{"compound": "clean TiN(100) surface", "system": "surface Ti atom (bonded to 5 N, and to C of the adsorbate; 0.1 Å above the adsorbate-free surface's top heavy atom; one of 2 alike) beside the adsorbed product of the step AlMe2* → AlMe* + Me* (earlier: AlMe3 monomer dissociates at its bond to Me), adsorbed at an areal density of 0.86/nm²", "method": "r2SCAN+rVV10", "remark": "the program warned about the relaxation's electronic state; the product may have lower forms", "length of the shortest titanium–nitrogen bond [Å]": 2.11, "largest bonded Ti–N distance [Å]": 2.28, "r(Ti_surf–C_ads) [Å]": 2.15}
{"compound": "amorphous SiO2 surface bearing 1.4 free OH groups per square nanometer", "system": "etch step (*O)2SiF2 + HF(g) + H2O(g) → (*O)SiF3 + *OH + H2O(g) (HF breaking the Si-O back bond, with H2O as the proton's relay; once the site has reacted with 1 HF), fourfold-coordinated Si, initially 1.58/1.58 Å from its F neighbors and 1.59/1.61 Å from its O neighbors, 1.61 Å bond dissociates, 1.45 nm² simulation cell", "method": "HSE06-D3(BJ)//r2SCAN+rVV10 with a ωB97M-V cluster correction", "remark": "not checked against measurements; one patch of a glass that a learned potential made; one site of one small amorphous model; the surface is metastable, as it has a lower form", "energy of co-adsorption of both molecules prior to reaction (exothermic negative) [eV]": -1.20, "reaction energy ΔEr (free reactants to adsorbed products, desorption excluded) [eV]": -1.41}
{"compound": "Ge at the fcc Cu Σ17(410)[001] symmetric tilt grain boundary", "system": "solute coverage of one atom per 0.79 nm²", "method": "DFT (PBEsol)", "remark": "only its sign in r2SCAN was checked against measurements", "Rice-Wang embrittlement energy per solute atom, signed negative for embrittlers and positive for cohesion enhancers, solute not redistributed after cleavage [eV]": -0.46}
{"compound": "cyclo[C(CH3)(NCH3)N(CH3)SiH2]* + * → cyclo[C(CH3)(NCH3)N(CH3)SiH]* + H* on Ni/Si-terminated NiSi(010), Miller indices referred to axes with b < a < c", "method": "rev-vdW-DF2", "remark": "not checked against measurements; a bond is so stretched that an adsorbate may be little more than its pieces", "ΔE_rxn (species adsorbed separately) [eV]": -0.56}
{"compound": "gas-phase oxidative addition Mo(EtCp)2 + CH3OH → MoH(CH3O)(EtCp)2", "method": "ωB97X-D3(BJ)", "first reactant's Hirshfeld charge on molybdenum [e]": 0.36, "length of the oxygen–hydrogen bond that reacts in the second reactant [Å]": 0.96, "Mayer bond order of the reacting O-H bond in the second reactant": 0.98, "Hirshfeld atomic charge q(O) in the second reactant [e]": -0.26}
{"compound": "monoclinic HfO2", "space_group": "#14", "system": "In_Hf–Sc_Hf, charge -1, spin 1/2, about C1 symmetry, nucleus: O with 1 Hf at 2.10 Å, 1 Sc at 2.10 Å, 1 In at 2.40 Å and 1 O at 2.40 Å, with the most spin", "method": "HSE06 hybrid DFT", "remark": "a lower, rearranged state exists", "¹⁷O HFC principal value Aii (lowest in magnitude) [MHz]": 62.6, "intermediate-magnitude principal value of the ¹⁷O hyperfine tensor [MHz]": 64.0, "principal component of A(¹⁷O) with the largest absolute value [MHz]": -264, "core-polarization contribution to the ¹⁷O isotropic hyperfine coupling constant [MHz]": 93.2}
{"compound": "first intermediate in HF-induced Ge–Si bond rupture in water for a Ge(SiH3)(OH)2–SiH3 cluster representing SiGe", "system": "6 further explicit waters, etchant at 1 mol/L, associative path; at this point: adduct", "method": "ωB97M-V/SMD//B3LYP-D4", "Ge-Si Wiberg bond order (bond to the leaving group)": 0.95, "charge of the central Ge in Knizia's intrinsic atomic orbital scheme [e]": 0.85, "intrinsic atomic orbital (IAO) charge of the departing silicon [e]": 0.43, "Wiberg bond order (WBO) of the new germanium–fluorine bond": 0.17}
{"compound": "tetragonal TaAl3 intermetallic", "space_group": "#139", "system": "D0₂₂ type, (001)[010] shear under 2 GPa hydrostatic tension held fixed, remaining stresses relaxed, stress and strain referred to the hydrostatically stretched state", "method": "r2SCAN meta-GGA", "relative change in shear-plane spacing at 1.4% shear strain [%]": 0.0, "relative change in shear-plane spacing at 3.5% shear strain [%]": 0.1, "relative change in shear-plane spacing at 7% shear strain [%]": 0.4, "relative change in shear-plane spacing at 10.5% shear strain [%]": 1.0, "relative change in shear-plane spacing at 14% shear strain [%]": 1.7, "relative change in shear-plane spacing at 17.5% shear strain [%]": 2.5}
{"compound": "oxygen vacancy near the a-Y2O3/a-SiO2 interface", "system": "2.7 Å deep in amorphous Y2O3 measured from interface 1, site bonded to 4 Y atoms, Fermi level at its own VBM, O2 molecules as reservoir", "method": "r2SCAN meta-GGA", "remark": "one site in one model; a nearby site is lower; a lower state of another sort isn't counted; not checked against measurements", "formation energy for a defect charge of +1 [eV]": 3.68}
{"compound": "MoI* → Mo* + I* step on Si-terminated Mo3Si(110) carrying a preadsorbed silicon density of 11.8 per nm²", "system": "surface cell area 1.35 nm²", "method": "optB88-vdW//rev-vdW-DF2", "remark": "this method puts whole depositions too far uphill; the surface itself rearranges", "ΔE_rxn (species adsorbed separately) [eV]": 0.43}
{"compound": "amorphous ternary oxide containing indium and gallium in a mole ratio of 3 to 1", "system": "In atom (bonded to 6 O; 3.49 Å from the defect) at an O vacancy (charge 0; the missing O was bonded to 2 In and 1 Ga; nearest metals In at 1.9 Å, In at 2.1 Å, Ga at 2.1 Å, In at 3.4 Å and In at 3.5 Å)", "method": "HSE06 on r2SCAN geometries", "remark": "such values missed their lab check, which had only other elements; a learned potential made the glass; it may ionize in a larger cell; the sign means little, as η is near 1", "¹¹⁵In quadrupole coupling C_Q (eQV_zz/h) [MHz]": 181}
{"compound": "AlN (P63mc) with Sn on 6.25% of the Al sites (3.0×10²¹ cm⁻³)", "system": "periodic array of neutral dopants, at the undoped r2SCAN lattice, no spin-orbit coupling", "method": "r2SCAN meta-GGA", "remark": "not checked against measurements; its carriers are neither clearly free nor bound", "mean energy of the minority-spin Sn p level in the conduction band (above the valence band edge) [eV]": 5.77, "bottom of the minority-spin Sn p level in the conduction band (above the valence band edge) [eV]": 5.33, "top of the minority-spin Sn p level in the conduction band (above the valence band edge) [eV]": 6.45, "filling of the minority-spin Sn p level in the conduction band [%]": 0.0, "share on Sn of the minority-spin Sn p level in the conduction band [%]": 29}